crystal & system & method & remark & quadrupole coupling C_Q of ¹¹⁵In [MHz] \\
\hline
amorphous oxide with a metal composition of In:Ga:Zn = 10:1:1 & In atom (bonded to 6 O; to 5 O without the defect; 3.45 Å from the defect) at an O vacancy (charge +2; the missing O was bonded to 3 In; nearest metals In at 2.1 Å, In at 2.3 Å, In at 2.5 Å, In at 2.9 Å and In at 3.4 Å) & HSE06 on r2SCAN geometries & such values missed their lab check, which had only other elements; a learned potential made the glass & -349 \\
am-In2O3 & In atom (bonded to 5 O at 2.03 to 2.45 Å), defect-free, quenched sample 2 & r2SCAN with semicore states & such values missed their lab check, which had only other elements; a learned potential made the glass & -205 \\
InGaZnO4 in a low-density amorphous state at 5.24 g/cm³ & In atom (bonded to 5 O; 3.60 Å from the defect) at an O vacancy holding two H (charge +2; as one H on metal and a hydroxyl; the missing O was bonded to 2 Ga and 1 Zn; nearest metals Ga at 1.9 Å, Ga at 1.9 Å, Zn at 2.6 Å, In at 3.6 Å and Ga at 3.8 Å) & HSE06 on r2SCAN geometries & such values missed their lab check, which had only other elements; a learned potential made the glass & 206 \\
amorphous oxide with a metal composition of In:Ga:Zn = 2:1:1 & In atom (bonded to 5 O; to 6 O without the defect; 2.13 Å from the defect) at an O vacancy (charge 0; the missing O was bonded to 1 In and 2 Ga; nearest metals Ga at 1.6 Å, Ga at 1.6 Å, In at 2.1 Å, Zn at 3.2 Å and In at 3.2 Å) & HSE06 on r2SCAN geometries & such values missed their lab check, which had only other elements; a learned potential made the glass & -313 \\